Simulation summary

| compound | system | functional | remark | result |
|---|---|---|---|---|
| S at the Σ11 symmetric tilt grain boundary of bcc Mo with boundary plane (332) and tilt axis [1-10] | on a Mo site at a distance of 1.9 Å from the grain boundary plane, 1 solute atom per 0.93 nm² of boundary | r2SCAN meta-GGA | this method missed its lab check | ΔE_seg (bulk Mo substitutional reference, negative = exothermic segregation) -1.45 eV |
| F at the Mo(110)/Ru(0001) coincidence interface | substituting on the most open Mo site, one solute atom per 1.05 nm², matched at 15:16 surface cells, rotated by 24.7°, Ru strained by 3% and 0.9% | r2SCAN meta-GGA | not checked against measurements; an idealized interface, with no sites tried inside the Ru; the solute relaxes over 1 Å off that site | ΔE_seg (bulk Mo substitutional reference, negative = exothermic segregation) -1.32 eV |
| Cl at the Mo(110)/TiN(111) coincidence interface with N-terminated TiN | 1 solute per 0.98 nm², 14:13 surface unit cell match, twist angle 0.8°, TiN strain 0.2% and -2.7% | GGA-PBEsol | not checked against measurements; an idealized interface, with no sites tried inside the TiN | minimum segregation energy over all sites, relative to a substitutional site in bulk Mo (negative if bound) -1.03 eV |